Computed values

Si0.5Ge0.5(100)-(2×1), with one H on each dimer atom, reaction Si-H* + AlMe3 → Si-AlMe2* + CH4 (ligand exchange on a hydrogen-ended surface), 1.22 nm² cell; r2SCAN+rVV10 (remark: one random arrangement of the alloy); Al-Si bond length of the newly formed bond in the product: 2.45 Å
H-passivated Si(111) with a single H on every outermost Si atom, reaction Si-H* + AlMe3 → Si-AlMe2* + CH4 (ligand exchange on a hydrogen-ended surface), 1.15 nm² supercell; r2SCAN+rVV10; length of the newly formed Al–Si bond in the product: 2.47 Å